* monoclinic Al2S2ClBr in No. 8, N(S) (site 2 of 2), site fraction 1/12: r²SCAN+rVV10 total spin magnetic moment of the cell 1 μB, largest local spin magnetic moment μ_spin 0.604 μB